1. quartz (silicon dioxide) (space group P3221, No. 154), Pt atom occupying a Si lattice site, in its lowest form at each charge: r²SCAN (remark: the spin is unsure; the supercell may bias an open shell's anisotropy; not checked against measurements) lowest principal value of the force dipole tensor at defect charge q = +1, Fermi level at the top of the valence band (positive when it dilates the crystal) -5.5 eV, intermediate principal value of the elastic dipole tensor (positive = expansive) for charge state +1, Fermi level at the VBM 0.7 eV, elastic dipole tensor, max. principal value (q = +1, E_F at VBM, > 0 for expansion) 7.9 eV
2. pristine surface of amorphous InGaZnO4, Al atom (bonded to O and 2 C, and to O of the surface) of intact adsorbed AlMe2(OiPr), coverage 0.86 per nm²: HSE06 ΔSCF on r2SCAN+rVV10 geometries (remark: its lab check passed, but had no case like this; one small patch, and a learned potential made the glass; its calibration, in a metal, may not carry over) E_B(Al 2p3/2) (adsorbate-free surface E_vac = 0, calibrated to one experimental line) 78.54 eV